Simulation summary

GGA-PBEsol run on tetragonal LaFe2P2 (space group I4/mmm) finished: density of states within about 0.2 eV of the Fermi level = 0.695 states/eV per atom
GGA-PBE run on tetragonal CoNiCu (110) (space group I4mm), 7.1 Å film finished: density of states within about 0.2 eV of the Fermi level = 1.138 states/eV per atom, spin polarisation near the Fermi level = -69.62 %, largest spin moment on one atom = 1.868 μB
GGA-PBEsol run on TiSi, (100)-cut slab, about 13 Å thick, with Cu for the outermost Si finished: density of states within about 0.2 eV of the Fermi level = 0.688 states/eV per atom, spin polarisation near the Fermi level = 19.79 %, largest spin moment on one atom = 0.473 μB
GGA-PBE run on cubic BaPtGe (001) (space group P2_13), 6.8 Å film (remark: doubtful: the average over energy may be far from the value at the Fermi level itself, and can even change the other way) finished: density of states within about 0.2 eV of the Fermi level = 0.507 states/eV per atom
LDA run on YCI (space group C2/m), sheet, 1 layer finished: density of states within about 0.2 eV of the Fermi level = 0.268 states/eV per atom
GGA-PBE run on NbRuAl2 (space group I-4m2), (100) surface, 5.9 Å film finished: density of states within about 0.2 eV of the Fermi level = 0.585 states/eV per atom
LDA run on delta′-NbN (10-10) (space group P6_3/mmc), 5.1 Å film finished: density of states within about 0.2 eV of the Fermi level = 0.794 states/eV per atom
r²SCAN run on tetragonal In2AlP2Sb (space group I4mm) finished: density of states within about 0.2 eV of the Fermi level = 0.332 states/eV per atom
GGA-PBE run on monoclinic Ni3Sn4 (space group C2/m) finished: density of states within about 0.2 eV of the Fermi level = 0.438 states/eV per atom
GGA-PBE run on nickeline (NiAs) (space group P63/mmc) finished: density of states within about 0.2 eV of the Fermi level = 0.598 states/eV per atom
GGA-PBE run on dhcp Ag (0001), 16.5 Å film finished: density of states within about 0.2 eV of the Fermi level = 0.284 states/eV per atom
GGA-PBEsol run on orthorhombic YCu2 (space group Imma) finished: density of states within about 0.2 eV of the Fermi level = 0.624 states/eV per atom
GGA-PBEsol run on rock-salt InN (space group Fm-3m), (001) surface, 11.6 Å film (remark: doubtful) finished: density of states within about 0.2 eV of the Fermi level = 0.072 states/eV per atom
GGA-PBEsol run on tetragonal BaNiS2 (100) (space group P4/nmm), 6.5 Å film finished: density of states within about 0.2 eV of the Fermi level = 0.703 states/eV per atom
GGA-PBEsol run on orthorhombic Ti2Co4AgAl (100) (space group Cmmm), 12.1 Å film finished: density of states within about 0.2 eV of the Fermi level = 0.607 states/eV per atom
r²SCAN run on WSiGe (space group Cmmm), (010) surface, 8.0 Å film finished: density of states within about 0.2 eV of the Fermi level = 0.376 states/eV per atom